Computed values

formula; symmetry; case; functional; remark; result
AlN; P63mc; Mg on Al's site at the threading edge (a-type) dislocation, Burgers vector 1/3⟨11-20⟩, line along [0001], glide plane (1-100), core structure: 4 ring, one defect per 10.0 Å of line; dielectric-dependent r2SCAN hybrid on r2SCAN geometries; "the same calculation in r2SCAN missed its lab check in Si; the clean core has a lower form, which was corrected for"; defect–dislocation binding energy for q = -1, positive for attraction 1.69 eV
bare Cu(111) surface; -; S atom (bonded to 2 C, and to Cu of the surface) of intact adsorbed thiophene, surface coverage 1.14 nm⁻²; PBEsol ΔSCF on r2SCAN+rVV10 geometries; not checked against measurements; core-level S 2p3/2 binding-energy shift (relative to S bonded to 2 C in gaseous thiophene, after adding the adsorbate-free surface's work function) -0.79 eV
α-cristobalite SiO2 (101) with silanol number αOH = 4.9 nm⁻² (single silanols); -; "C atom (in C4H10AlO4; bonded to 2 O and 2 C) of the adsorbed product of the step O-AlMe(OiPr)* + O3 → O-AlMe(OCMe2-OOOH)* (earlier: AlMe2(OiPr) monomer binds at O-H and loses Me as CH4), surface coverage 0.61 nm⁻²"; r2SCAN on r2SCAN+rVV10 geometries; the product may have lower forms; "Bader charge on C in the ground state 1.01 e; Bader charge of C with the core hole (hole charge included) -0.08 e; change in adsorbate Bader electron population from the ground state to the core-hole state (overestimates electron transfer) 0.08"
Si(111) with a full layer of Cl, one on each top Si atom; -; "etch step (*Si)2SiCl2 → the surface without it + SiCl2(g) (SiCl2 leaving; once the site has reacted with 1 HCl), periodic surface cell, 1.15 nm² in area"; r2SCAN+rVV10; "not checked against measurements; includes the strain of a crowded layer"; surface reaction energy before product desorption 1.79 eV
a-Si3N4 slab terminated by NH2 (4.3 nm⁻²) and NH (4.3 nm⁻²); -; reaction N-H* + MoCp2H2 → N-MoH(C5H5)2* + H2 (MoCp2H2 = bis(cyclopentadienyl)dihydridomolybdenum), 10 Pa gas pressure, 1.16 nm² cell; transition-state theory on HSE06-D3(BJ)//r2SCAN+rVV10; "r2SCAN+rVV10 missed its lab check on sticking probabilities; its edge-sharing tetrahedra may be unusually reactive; one patch of a glass that a learned potential made; the slab has a lower form; with estimated vibrations"; log10(k/s⁻¹) from the adsorbed state at 250 °C -14.0
amorphous indium gallium zinc oxide with an atomic ratio of In:Ga:Zn = 2:1:2; -; "In atom (neighbours O at 2.09, 2.12, 2.20, 2.21 and 2.25 Å; nearest metal In at 3.09 Å; 2.49 Å from the defect) at an O vacancy holding two H (charge +1; as two H on metals; the missing O was bonded to 3 In and 1 Zn; nearest metals In at 2.0 Å, Zn at 2.1 Å, In at 2.3 Å, In at 2.5 Å and Zn at 3.6 Å)"; LAK on r2SCAN geometries; "a learned potential made the glass; the structure isn't a minimum in HSE06; the isotropic part lacks core polarization; this form is never the stable one in HSE06"; "¹¹⁵In Fermi contact hyperfine coupling -55.1 MHz; A_min(¹¹⁵In) (hyperfine principal value of smallest magnitude) -50.0 MHz; principal value of A(¹¹⁵In) with the second-largest magnitude -56.5 MHz; principal value of A(¹¹⁵In) with the largest magnitude -58.7 MHz"
gaseous GaC5Cl2H11O2 in the saturated vapor over solid Ga2(mmp)2Cl4; -; molecular solid crystallizing in P21/c, primitive cell containing 2 formula units; r2SCAN-D4//rev-vdW-DF2; "the same calculation in rev-vdW-DF2 missed its lab check on differences between like compounds; melting and decomposition are ignored; this method overstates metal-organics' vapor pressures, on average over tenfold"; vapour-phase mole fraction at the temperature where the vapour pressure reaches 1 Torr 0.0013
monoclinic HfO2; P21/c; Fe on Hf's site, charge -1, 5 unpaired electrons, no free-carrier scattering, 1e20 defects/cm³, 300 K, relaxation-time approximation; HSE06 (partly with r2SCAN force constants) + T-matrix and Boltzmann transport; "the same calculation in r2SCAN missed its lab check on dopants that give free carriers; the defect's scattering is probably a little low; leaves out scattering by the defect's spin or reorientation; the host's anharmonic force constants fit less well than usual"; "frequency up to which the spectral thermal conductivity integrates to 50% of κ_lat 2.2 THz; phonon mean free path Λ corresponding to a normalized cumulative thermal conductivity of 50% 36 nm"